Q: What does r2SCAN meta-GGA give for an O atom (bonded to 3 In and 1 Zn; 3.33 Å from the defect) at an O vacancy holding one H (charge -1; as H on metal; the missing O was bonded to 1 In, 1 Ga and 2 Zn; nearest metals Ga at 1.8 Å, Zn at 1.8 Å, In at 2.4 Å, Zn at 2.4 Å and Ga at 2.6 Å) in In-Ga-Zn oxide (amorphous, 3:2:1 metal atomic ratio) (remark: not checked against measurements; a learned potential made the glass; it may ionize in a larger cell; metals trap two of the electrons, and in HSE06 such forms are almost never as stable as charge +1; without the cell's charged background, about 0.2 eV higher per unit of positive charge; with the core hole its sign may differ)?
A: The initial-state chemical shift of the O 1s binding energy from its mean in the defect-free film is -0.29 eV and the initial-state O 1s core-level binding energy shift relative to the same atom in the defect-free structure is 0.00 eV.

Q: What does r2SCAN+rVV10 give for a wurtzite Al0.67Sc0.33N(0001) film sandwiched between two W(110) electrodes under short-circuit boundary conditions (8 cation planes thick, ordered alloy with zigzag chains of the rarer cation, bcc W strained to fit the film, abrupt single-domain model, with 1/3 N removed for each outermost cation at its top interface, polarized away from the top interface, planes counted from the interface that the polarization points away from) (remark: not checked against measurements)?
A: The local cation–anion polar displacement normal to the interface at cation plane 2 is 0.52 angstrom, the local cation–anion polar displacement normal to the interface at cation plane 3 is 0.52 angstrom, the local cation–anion polar displacement normal to the interface at cation plane 4 is 0.52 angstrom, the local cation–anion polar displacement normal to the interface at cation plane 5 is 0.52 angstrom, the local cation–anion polar displacement normal to the interface at cation plane 6 is 0.52 angstrom and the local cation–anion polar displacement normal to the interface at cation plane 7 is 0.52 angstrom.